DFT results

* amorphous InGaZnO4 of low density (5.53 g/cm³), In atom (neighbours O at 2.04, 2.07, 2.15 and 2.16 Å; nearest metal Ga at 3.10 Å; 2.19 Å from the defect) at an O vacancy (charge +1; the missing O was bonded to 2 In and 1 Ga; nearest metals In at 2.0 Å, In at 2.2 Å, Ga at 2.8 Å, Zn at 3.8 Å and Zn at 4.0 Å): LAK on r2SCAN geometries (remark: not checked against measurements; a learned potential made the glass; the isotropic part lacks core polarization; this form is never the stable one in HSE06) isotropic part of the ¹¹⁵In hyperfine tensor 560 MHz, ¹¹⁵In hyperfine coupling tensor principal component (smallest in magnitude) 519 MHz, ¹¹⁵In A-tensor principal value (middle by absolute value) 526 MHz, ¹¹⁵In hyperfine coupling tensor principal component (largest in magnitude) 635 MHz